First-principles data

formula; symmetry; theory; result
Sr2Pd2Sb; C2/c; r²SCAN+rVV10; Pd d bandwidth W_d (middle 80% of filled states) 2.25 eV
Cu2PtCl6; Pnnm; r²SCAN+rVV10; ΔE_f -0.69 eV per atom